Simulation summary

crystal & space group & functional & bulk modulus K [GPa] \\
\hline
CdIn2SiN4 & I-42m & PET-OMat-S (machine-learned potential) & 138 \\